{"formula": "Si₄O₅N₂ (amorphous)", "case": "one CO2 molecule, at one cell's bottleneck, in a ring of 6 Si, 3 N and 3 O atoms, centred 1.77 Å from the nearest atom of the undisturbed glass, closest contact C to O 2.40 Å", "xc": "rev-vdW-DF2 on r2SCAN+rVV10 geometries", "remark": "not checked against measurements; a learned potential made the glass; for the intact gas, which may also react with the glass", "gas permeation barrier, taken as the maximum insertion energy along the easiest path through the glass with respect to the free gas [eV]": 1.48, "energy barrier for diffusion along the easiest path through the glass (highest point minus lowest-energy site) [eV]": 1.89}
{"formula": "substitutional hydrogen on an oxygen site, H_O, in amorphous indium gallium zinc oxide (In:Ga:Zn = 4:2:3)", "case": "mean over sites", "xc": "HISS", "remark": "a learned potential made the glass; not checked against measurements; leaves out sites that trap nothing, so probably too deep for the whole film; some of its traps are shallow in r2SCAN, and may ionise in a larger cell", "charge-state transition level (1-/1+) under the CBM [eV]": -0.54, "Ec − E(+1/-1), both charge states taken after any downhill hop [eV]": -0.62}
{"formula": "uncovered (111) face of platinum", "case": "surface Pt atom (bonded to 9 Pt, and to Mo of the adsorbate; 0.1 Å above the adsorbate-free surface's top heavy atom; one of 2 alike) beside the adsorbed product of the step MoO2Cl2 → MoOCl2* + O*, coverage 0.94 per nm²", "xc": "PBEsol ΔSCF on r2SCAN+rVV10 geometries", "remark": "its lab check passed, but had no case like this; the program warned about the relaxation's electronic state; the product may have lower forms", "platinum 4f7/2 electron binding energy below the Fermi level after calibration against a single experimental peak [eV]": 71.25, "Pt 4f7/2 BE shift from the substrate signal [eV]": 0.19}
{"formula": "hydroxylated α-Al₂O₃(0001) (15.3 bridging OH/nm²)", "case": "Hf atom (in C12H27HfO3; bonded to 3 O, and to 3 O of the surface) of the adsorbed product of the step O-H* + Hf(OtBu)4 → O-Hf(OtBu)3* + tBuOH, coverage 0.73 per nm²", "xc": "r2SCAN+rVV10", "remark": "the product may have lower forms", "smallest bond length d(Hf–O) [Å]": 1.94, "largest bond length d(Hf–O) [Å]": 2.01, "shortest Hf–O_surf bond distance [Å]": 2.07, "maximum bond length r_max(Hf–O_surf) [Å]": 2.33, "height z (z = 0 at the top heavy atom of the adsorbate-free surface) [Å]": 1.7}
{"formula": "LiTaO₃", "sg": "#161", "case": "LiNbO3-type structure, in shear on (0001) along [2-1-10], other stresses relaxed", "xc": "r2SCAN", "strain energy at 1.4% shear strain [meV/atom]": 0.6, "strain energy at 3.5% shear strain [meV/atom]": 3.9, "strain energy at 7% shear strain [meV/atom]": 15.3, "strain energy at 10.5% shear strain [meV/atom]": 32.6, "strain energy at 12.2% shear strain [meV/atom]": 42.8, "strain energy at 14% shear strain [meV/atom]": 53.4}
{"formula": "TaC", "sg": "Fm-3m", "case": "B trapped at a vacancy of Ta, B next to 3 C", "xc": "r2SCAN", "partial charge on boron from Bader analysis [e]": 1.70, "boron atomic volume V from Bader partitioning [Å^3]": 3.6}
{"formula": "bare monoclinic ZrO2(-111)", "case": "C atom (bonded to H, 2 C and Ru, and to Zr of the surface) of intact adsorbed Ru(EtCp)2, coverage 0.75 per nm²", "xc": "r2SCAN ΔSCF on r2SCAN+rVV10 geometries", "remark": "not checked against measurements", "core-level C 1s binding-energy shift (relative to C bonded to H, 2 C and Ru in gaseous Ru(EtCp)2, 1.43, 1.43 and 2.18 Å from its heavy neighbours) [eV]": -0.05, "initial-state part of the C 1s shift (relative to C bonded to H, 2 C and Ru in gaseous Ru(EtCp)2, 1.43, 1.43 and 2.18 Å from its heavy neighbours) [eV]": 1.03, "final-state (screening) part of the C 1s shift (relative to C bonded to H, 2 C and Ru in gaseous Ru(EtCp)2, 1.43, 1.43 and 2.18 Å from its heavy neighbours) [eV]": -1.08}
{"formula": "polar orthorhombic (Pca21) Hf0.5Zr0.5O2 with Ga on 12.5% of the cation sites and compensating vacancies on 3.12% of the O sites", "case": "(001) film at +2% biaxial strain, one quasi-random Hf14Zr14Ga4O62 cell, single domain, axis 1 the long one and 3 along the polarization as counted from fluorite", "xc": "LDA", "remark": "not checked against measurements; the polar phase is strongly distorted", "elastic constant C44 [GPa]": 68, "elastic constant C55 [GPa]": 47, "elastic constant C66 [GPa]": 72}
{"formula": "HfZrO₄", "sg": "#7", "case": "Cu at the Hf position, polar orthorhombic phase, Hf and Zr in alternate (001) planes, charge -2, spin 1/2, about C1 symmetry, nucleus: O with 2 Zr at 1.95 to 2.05 Å and 1 Cu at 2.21 Å, 2.21 Å from the atom with the most spin", "xc": "r2SCAN on HSE06 geometries", "remark": "the sign means little, as η is near 1", "quadrupolar coupling constant χ of oxygen-17 [MHz]": 1.04}
{"formula": "wurtzite-type GaN with lithium substituted on 12.5% and silicon on 25% of the cation sites", "case": "stress-free, one quasi-random Ga30Si12Li6N48 cell, single domain", "xc": "LDA", "remark": "not checked against measurements", "elastic constant C11 [GPa]": 338, "elastic constant C12 [GPa]": 122, "elastic constant C13 [GPa]": 93, "elastic constant C33 [GPa]": 375, "elastic constant C44 [GPa]": 94}
{"formula": "interstitial N at the coincidence interface of B20 CoSi(001) with bcc Ta(110)", "case": "one solute atom per 1.15 nm², matched at 6:15 surface cells, rotated by 1°, Ta strained by 2.7% and -3.2%", "xc": "PBEsol", "remark": "not checked against measurements; an idealized interface, with no sites tried inside the Ta; the interface was relaxed in a higher electronic state", "ground-state-site segregation energy from an interstitial site in bulk CoSi (negative if energetically favourable) [eV]": -5.21}
{"formula": "non-crystalline In-Ga oxide of metal composition In:Ga = 2:1", "case": "O atom (bonded to 2 In and 1 Ga; to 3 In and 1 Ga without the defect; 2.19 Å from the defect) at interstitial H (charge -1; as a hydroxyl; nearest metals Ga at 2.4 Å, In at 2.6 Å, In at 2.6 Å, Ga at 2.8 Å and In at 2.9 Å)", "xc": "LAK on r2SCAN geometries", "remark": "such values missed their lab check; a learned potential made the glass; metals trap two of the electrons, and in HSE06 such forms are almost never as stable as charge +1", "¹⁷O quadrupole coupling constant (C_Q) [MHz]": 4.02}